Computed values

otherwise H-covered Si(110), reaction SiH2Cl2(g) → SiH2Cl* + Cl* (dissociative adsorption; SiH2Cl goes to the Ge atom and Cl to the Si atom) at two bonded surface atoms (bare Si and bare Ge), 1.25 nm² cell by transition-state theory on HSE06-D3(BJ)//r²SCAN+rVV10 with a ωB97M-V cluster correction (remark: r2SCAN+rVV10 missed its lab check on barriers) → log10 r (r in s⁻¹ per free site), from the gas phase at 1 Torr and 400 °C 2.1, log10 r (r in s⁻¹ per free site), from the gas phase at 1 Torr and 600 °C 1.9, log10 r (r in s⁻¹ per free site), from the gas phase at 1 Torr and 800 °C 1.8, log10 r (r in s⁻¹ per free site), from the gas phase at 1 Torr and 1000 °C 1.7, log10 k_ads→TS (k in s⁻¹) at 400 °C 9.8, log10 k_ads→TS (k in s⁻¹) at 600 °C 10.2
non-crystalline SiO₂ with 4.1 F atoms per square nanometre, ligand transfer F* + Hacac → acac* + HF, which hands acac to a top Si atom (originally bonded to 3 O and 1 F), 1.45 nm² cell by transition-state theory on ωB97M-V//r²SCAN+rVV10 (remark: r2SCAN+rVV10 missed its lab check on barriers; a higher saddle may lie on the way; one patch of a glass that a learned potential made) → log10 r (r in s⁻¹ per free site) from the gas phase at 1 Torr, 150 °C -5.2, log10 r (r in s⁻¹ per free site) from the gas phase at 1 Torr, 250 °C -4.3, log10 r (r in s⁻¹ per free site) from the gas phase at 1 Torr, 350 °C -3.7, log10 k_ads→TS (s⁻¹) at 150 °C, adsorbed state as reactant -0.6, log10 k_ads→TS (s⁻¹) at 250 °C, adsorbed state as reactant 1.7, log10 k_ads→TS (s⁻¹) at 350 °C, adsorbed state as reactant 3.2
Cl-terminated Si(001)-(2×1) except at the reaction site, reaction SiH2I2(g) → SiH2I* + I* (dissociative adsorption) at the two atoms of one dimer (bare Si and bare Si), 2.36 nm² cell by transition-state theory on r²SCAN+rVV10 (remark: this method missed its lab check on barriers) → log10 r (r in s⁻¹ per free site), from the gas phase at 1 Torr and 800 °C 4.0, log10 r (r in s⁻¹ per free site), from the gas phase at 1 Torr and 1000 °C 3.5, log10 k_ads→TS (k in s⁻¹) at 400 °C 11.7, log10 k_ads→TS (k in s⁻¹) at 600 °C 11.8, log10 k_ads→TS (k in s⁻¹) at 800 °C 11.9, log10 k_ads→TS (k in s⁻¹) at 1000 °C 11.9
bare tetragonal SrTiO3(001), SrO-ended, etch step CF4(g) → CF3 (on 1 O and 1 Sr) + F (on 4 Sr and 1 Ti) (CF4 breaking its C-F bond), 1.21 nm² cell by transition-state theory on rev-vdW-DF2//r²SCAN+rVV10 (remark: not checked against measurements) → log10 r (r in s⁻¹ per free site) from the gas phase at 1 Torr, 25 °C -18.5, log10 r (r in s⁻¹ per free site) from the gas phase at 1 Torr, 250 °C -9.5, log10 r (r in s⁻¹ per free site) from the gas phase at 1 Torr, 600 °C -4.5, log10 k_ads→TS (s⁻¹) at 25 °C, adsorbed state as reactant -11.2, log10 k_ads→TS (s⁻¹) at 250 °C, adsorbed state as reactant -1.2
β-Si3N4(0001) with 6.0 NH2 and 6.0 NH per nm², etch step (*N)Si(OH)3 + HF(g) → *NH + SiF(OH)3(g) (HF breaking the last Si-N back bond; once the site has reacted with 2 H2O), 1.50 nm² cell by transition-state theory on ωB97M-V//r²SCAN+rVV10 with a CCSD(T) cluster correction (remark: r2SCAN+rVV10 missed its lab check on barriers; a higher saddle may lie on the way; a lower path may exist) → log10 r (r in s⁻¹ per free site) from the gas phase at 1 Torr, 250 °C -4.0, log10 r (r in s⁻¹ per free site) from the gas phase at 1 Torr, 600 °C -1.4, log10 k_ads→TS (s⁻¹) at 25 °C, adsorbed state as reactant -10.0, log10 k_ads→TS (s⁻¹) at 250 °C, adsorbed state as reactant -0.1, log10 k_ads→TS (s⁻¹) at 600 °C, adsorbed state as reactant 5.1
hydroxylated m-HfO₂(-111) with 2.3 terminal and 2.3 bridging OH groups per nm², reaction O-Hf(OMe)3* + H2O → O-Hf(OH)(OMe)2* + MeOH (co-reactant's ligand exchange; following O-H* + Hf(OMe)4 → O-Hf(OMe)3* + MeOH; the grafted Hf is bonded to two O of the surface), 1.31 nm² cell by transition-state theory on r²SCAN+rVV10 (remark: this method missed its lab check on barriers; the barrier may be largely the molecule's release from another site; the products lie above the transition state) → log10 r (r in s⁻¹ per free site), from the gas phase at 1 Torr and 300 °C 4.4, log10 r (r in s⁻¹ per free site), from the gas phase at 1 Torr and 400 °C 4.1, log10 k_ads→TS (k in s⁻¹) at 100 °C -0.1, log10 k_ads→TS (k in s⁻¹) at 200 °C 2.7, log10 k_ads→TS (k in s⁻¹) at 300 °C 4.5, log10 k_ads→TS (k in s⁻¹) at 400 °C 5.8
H-passivated 4H-SiC(000-1) surface with bilayer steps, reaction SiH3(g) + H* → SiH4(g) (abstraction by a radical) at a surface Si atom at a step's edge, 2.62 nm² cell by transition-state theory on ωB97M-V//r²SCAN+rVV10 with a CCSD(T) cluster correction (remark: r2SCAN+rVV10 missed its lab check on barriers; a barrierless path may exist) → log10 r (r in s⁻¹ per free site), from the gas phase at 1 Torr and 1100 °C 4.1, log10 r (r in s⁻¹ per free site), from the gas phase at 1 Torr and 1350 °C 4.3, log10 r (r in s⁻¹ per free site), from the gas phase at 1 Torr and 1600 °C 4.5
otherwise H-covered Ge(110), reaction SnH4(g) → SnH3* + H* (dissociative adsorption) at two bonded surface atoms (bare Ge and bare Ge), 1.36 nm² cell by transition-state theory on rev-vdW-DF2//r²SCAN+rVV10 (remark: r2SCAN+rVV10 missed its lab check on barriers) → log10 r (r in s⁻¹ per free site), from the gas phase at 1 Torr and 300 °C 1.2, log10 r (r in s⁻¹ per free site), from the gas phase at 1 Torr and 400 °C 1.3, log10 r (r in s⁻¹ per free site), from the gas phase at 1 Torr and 500 °C 1.5, log10 k_ads→TS (k in s⁻¹) at 300 °C 8.3, log10 k_ads→TS (k in s⁻¹) at 400 °C 8.9, log10 k_ads→TS (k in s⁻¹) at 500 °C 9.3
α-Al₂O₃(0001), hydroxylated, 15.3 bridging OH groups/nm², reaction O-AlMe2* + H2O → O-AlMe(OH)* + CH4 (co-reactant's ligand exchange; following O-H* + AlMe3 → O-AlMe2* + CH4; the grafted Al is bonded to one O and one OH of the surface), 1.37 nm² cell by transition-state theory on rev-vdW-DF2//r²SCAN+rVV10 (remark: r2SCAN+rVV10 missed its lab check on barriers) → log10 r (r in s⁻¹ per free site), from the gas phase at 1 Torr and 100 °C 2.7, log10 r (r in s⁻¹ per free site), from the gas phase at 1 Torr and 200 °C 2.4, log10 r (r in s⁻¹ per free site), from the gas phase at 1 Torr and 300 °C 2.3, log10 r (r in s⁻¹ per free site), from the gas phase at 1 Torr and 400 °C 2.2, log10 k_ads→TS (k in s⁻¹) at 100 °C 5.0, log10 k_ads→TS (k in s⁻¹) at 200 °C 6.4
α-AlF₃(01-12) with a single AlF₃ ad-unit, ligand transfer F* + BCl3 → Cl* + BFCl2, which hands Cl to the added Al atom (originally bonded to 5 F), 1.92 nm² cell by transition-state theory on HSE06-D3(BJ)//r²SCAN+rVV10 (remark: r2SCAN+rVV10 missed its lab check on barriers; a higher saddle may lie on the way; much of the barrier may be the way back from a partly reacted state; the barrier may be largely the molecule's release from another site) → log10 r (r in s⁻¹ per free site) from the gas phase at 1 Torr, 150 °C -2.1, log10 r (r in s⁻¹ per free site) from the gas phase at 1 Torr, 250 °C -1.5, log10 r (r in s⁻¹ per free site) from the gas phase at 1 Torr, 350 °C -1.0, log10 k_ads→TS (s⁻¹) at 150 °C, adsorbed state as reactant -0.7, log10 k_ads→TS (s⁻¹) at 250 °C, adsorbed state as reactant 2.0, log10 k_ads→TS (s⁻¹) at 350 °C, adsorbed state as reactant 3.8
clean (2×1)-reconstructed Si₀.₇₅Ge₀.₂₅(001) under −1.0% epitaxial strain, matched to Si, reaction SiH2Cl2(g) → SiHCl2* + H* (dissociative adsorption; SiHCl2 goes to the Ge atom and H to the Si atom) at the two atoms of one dimer (bare Si and bare Ge), 2.36 nm² cell by transition-state theory on HSE06-D3(BJ)//r²SCAN+rVV10 (remark: r2SCAN+rVV10 missed its lab check on barriers; one random arrangement of the alloy) → log10 r (r in s⁻¹ per free site), from the gas phase at 1 Torr and 400 °C 2.1, log10 r (r in s⁻¹ per free site), from the gas phase at 1 Torr and 600 °C 2.0, log10 r (r in s⁻¹ per free site), from the gas phase at 1 Torr and 800 °C 2.0, log10 r (r in s⁻¹ per free site), from the gas phase at 1 Torr and 1000 °C 2.0, log10 k_ads→TS (k in s⁻¹) at 400 °C 8.6, log10 k_ads→TS (k in s⁻¹) at 600 °C 9.4
bare GaN(10-10), etch step CH3Cl(g) → CH3 (on 1 N) + Cl (on 1 Ga) (CH3Cl breaking its C-Cl bond), 0.99 nm² cell by transition-state theory on RPBE//r²SCAN+rVV10 (remark: not checked against measurements) → log₁₀ of the barrier-crossing rate (s⁻¹ per free site) from the gas phase at 250 °C and 1 Torr -11.2, log₁₀ of the barrier-crossing rate (s⁻¹ per free site) from the gas phase at 600 °C and 1 Torr -5.7, log10 of the elementary-step rate constant in s⁻¹ from the adsorbed state at T = 25 °C -13.6, log10 of the elementary-step rate constant in s⁻¹ from the adsorbed state at T = 250 °C -2.7